When K4TlInCl6 (C2/m) is calculated with r²SCAN, the shear modulus (Hill average) is 8.65 GPa, the Young's modulus (Hill average) is 22.68 GPa, the energy of mixing from K2TlCl3 and K2InCl3 in the Immm structure is -0.015 meV/atom, the Poisson's ratio (Hill average) is 0.311, the longitudinal speed of sound in a polycrystal is 3.244 km/s and the transverse speed of sound in a polycrystal is 1.699 km/s.